DFT results

formula & space group & method & result \\
\hline
HfNiCu4 & F-43m & r²SCAN & Hf 5d electron count per atom (filled states) 3.3; normalized first moment of the occupied Hf 5d projected density of states about E$_F$ -2.66 eV; Ni 3d electron count per atom (filled states) 8.9; normalized first moment of the occupied Ni 3d projected density of states about E$_F$ -1.33 eV; Cu 3d electron count per atom (filled states) 9.7; normalized first moment of the occupied Cu 3d projected density of states about E$_F$ -3.38 eV \\
LaMn6Sn4Ge2 & P6/mmm & r²SCAN & La 5d electron count per atom (filled states) 2.6; normalized first moment of the occupied La 5d projected density of states about E$_F$ -2.80 eV; La 4f electron count per atom (filled states) 0.2; normalized first moment of the occupied La 4f projected density of states about E$_F$ -1.85 eV; Mn 3d electron count per atom (filled states) 5.6; normalized first moment of the occupied Mn 3d projected density of states about E$_F$ -3.13 eV \\
zinc monoarsenide (ZnAs) & Cm, No. 8 & r²SCAN & Zn 3d electron count per atom (filled states) 10; normalized first moment of the occupied Zn 3d projected density of states about E$_F$ -7.37 eV; As 4s electron count per atom (filled states) 1.8; normalized first moment of the occupied As 4s projected density of states about E$_F$ -11.06 eV; As 4p electron count per atom (filled states) 4.2; normalized first moment of the occupied As 4p projected density of states about E$_F$ -3.11 eV \\
Ge$_3$VCl$_9$ & Cc, No. 9 & r²SCAN+U+rVV10 & Ge 4s electron count per atom (filled states) 1.9; germanium 4s band centre (filled states only, valence band top at zero) -5.86 eV; Ge 4p electron count per atom (filled states) 1.6; V 3d electron count per atom (filled states) 3.4; vanadium 3d band centre (filled states only, valence band top at zero) -2.11 eV; Cl 3p electron count per atom (filled states) 5.4 \\
Sr$_3$Zn$_2$ & P4/mbm, No. 127 & r²SCAN & Zn 3d electron count per atom (filled states) 10; normalized first moment of the occupied Zn 3d projected density of states about E$_F$ -7.32 eV \\
CuNiF5 & P-1 & r²SCAN+U & Cu 3d electron count per atom (filled states) 9.0; normalized first moment of the occupied Cu 3d projected density of states about E$_F$ -3.20 eV; Ni 3d electron count per atom (filled states) 7.9; normalized first moment of the occupied Ni 3d projected density of states about E$_F$ -3.16 eV; F 2p electron count per atom (filled states) 5.6; normalized first moment of the occupied F 2p projected density of states about E$_F$ -3.06 eV \\
LiGd2OsO6 & P21/c & r²SCAN & O 2p electron count per atom (filled states) 4.9; oxygen 2p band centre (filled states only, valence band top at zero) -3.51 eV \\
Ru$_2$ZnGa$_2$ & P4/mbm, No. 127 & r²SCAN & Ru 4d electron count per atom (filled states) 7.6; normalized first moment of the occupied Ru 4d projected density of states about E$_F$ -2.20 eV; Zn 3d electron count per atom (filled states) 9.9; normalized first moment of the occupied Zn 3d projected density of states about E$_F$ -7.08 eV; Ga 4s electron count per atom (filled states) 1.1; normalized first moment of the occupied Ga 4s projected density of states about E$_F$ -7.03 eV \\